Calculated properties

Calculations on the (100) surface of Mg4InSn5 (space group P4/mmm) (ending in 5 Sn over Mg4In) with r²SCAN yield an E_vac − EF of 4.2 eV.
With r²SCAN, we obtain for the (001) facet of Ni3Pt intermetallic (space group I4/mmm) (top layer 2 Ni, then NiPt) an E_vac − EF of 4.9 eV.
With r²SCAN, we obtain for the (101) surface of UFe2Si2 (space group I4/mmm) (ending in Fe over Si) an E_vac − EF of 4.5 eV.
Calculations on the (110) facet of cubic diamond (C) (top layer C, then C) with r²SCAN yield an E_vac − EF of 5.5 eV. Experiment gives C (diamond, Fd-3m) a work function of 4.8 eV (p-type).